According to r²SCAN, rhombohedral Cu₄NaSb₂ (R3̄m) has an E_form of -0.1 eV atom⁻¹. At the r²SCAN level, monoclinic Al₂In₂AsP₃ (Pc) shows a D_calc of 3.98 g/cm3, a formation energy ΔEcp relative to the most competing phases of 24 meV atom⁻¹ and a cohesive energy of the solid of 3.67 eV atom⁻¹. According to r²SCAN, wolframite-type scandium niobate has an E_form of -3.4 eV atom⁻¹. According to HSE06, tetragonal CuBiOI₂ (P4/nmm) has a calculated lowest direct bandgap of 1.00 eV. According to optB86b-vdW, PbHgBr4 (C2/m) has an E_form of -0.6 eV atom⁻¹. At the r²SCAN level, cubic SnPd₂Mg (Fm3̄m) shows an E_form of -0.7 eV atom⁻¹. According to r²SCAN with the coupling to phonons, tetragonal PdNb (P4/mmm) has a r2SCAN Sommerfeld coefficient of 5.92 mJ/(mol K²). At the PBEsol level, tetragonal IrKAs (P4/nmm) shows an Allen–Dynes logarithmic average frequency of 11.8 meV, an intrinsic London penetration depth of 82 nm, a superconducting coherence length in the clean limit of 932 nm and a λep⟨(ħω)²⟩ of 96 meV². At the r²SCAN level, CrTiN2 (R-3m) shows a calculated band gap of 0.0 eV. At the PBEsol level, cubic AgPdY₂ (Fm3̄m) shows a D_calc of 7.46 g/cm3 and an electronic DOS g(EF) of 0.74 per eV per atom. At the r²SCAN level, tetragonal ordered In₀.₅Al₀.₅F₂ (I4/mcm) shows an E_form of -3.2 eV atom⁻¹. At the r²SCAN level, hexagonal niobium diselenide (NbSe₂) (P6₃/mmc) (remark: the magnetic order is undecided) shows a maximum local magnetic moment of 0.53 μ_B, a magnetisation μ0M of 0.06 T, an abs(P(EF)) of 48 % and an energy of the lowest non-ferromagnetic order relative to the ferromagnetic state of 1 meV per magnetic atom. At the HSE06 level, orthorhombic potassium triselenide (K₂Se₃) (Cmc2₁) shows a calculated lowest direct bandgap of 1.62 eV. According to r²SCAN, cubic BeRh₂Ti (Fm3̄m) has a magnetic moment of 0.0 μ_B/atom. According to r²SCAN+rVV10, the (100) surface of NaI (Fm-3m) has a γ_surf of 0.2 J m-2. According to r²SCAN+rVV10, ZnSb2 (P43212) has a lowest Γ-point optical vibrational wavenumber of 41 cm-1 and a max. Gamma-point phonon frequency (incl. LO/TO splitting) of 201 cm-1. According to r²SCAN+rVV10, trigonal HfGaInS₅ (P3̄m1) has an E_form of -1.2 eV atom⁻¹. According to r²SCAN, monoclinic hafnium carbodiimide (Hf(CN₂)₂) (C2/m) has an electronic contribution to the dielectric constant of 4.52, a lowest Γ-point optical vibrational wavenumber of 145 cm-1 and a max. Gamma-point phonon frequency (incl. LO/TO splitting) of 2289 cm-1. According to r²SCAN, monoclinic Cd₂MgTeO₆ (P2₁/c) has a DOS effective mass of electrons mde of 0.27 m₀, an effective electron mass mn* in the direction of lowest mass of 0.27 m₀, an electron effective mass in the heaviest direction of 0.28 m₀, a vertical energy gap from the conduction band edge to the next band up of 2.54 eV, a DOS effective mass md* for holes of 2.77 m₀ and a minimum eigenvalue of the hole effective-mass tensor of 1.90 m₀. At the r²SCAN+rVV10 level, trigonal ThLi₂N₂ (P3̄m1) shows a D_calc of 7.05 g/cm3, a formation energy ΔEcp relative to the most competing phases of -110 meV atom⁻¹ and a cohesive energy of the solid of 5.08 eV atom⁻¹. In the lab, ThLi2N2 (P-3) shows a density of 6.95 g/cm³ (X-ray density). According to HSE06, Cr2GaN (P63/mmc) has a calculated band gap of 0.0 eV. According to r²SCAN, rhombohedral Ga₂Ca₂Sb (R3̄m) has a mean atomic volume of 26 Å3/atom. At the r²SCAN level, rhombohedral PdSb₆ (R3̄) (spin-unpolarized) shows a D_calc of 7.47 g/cm3, a cohesive energy of the solid of 2.82 eV atom⁻¹ and an electronic DOS g(EF) of 0.47 per eV per atom. At the r²SCAN+rVV10 level, cubic potassium hexachlorotellurate shows a magnetic moment of 0.0 μ_B/atom.